First-principles data

diamond cubic Si, C-Pt pair (C$_{Si}$–Pt$_{Si}$), q = -1, point group Cs, approximately C_3v by RPBE at r2SCAN's lattice → mean C–Si distance over 3 neighbors of the defect C atom in a 64-site cell with one k-point 1.940 Å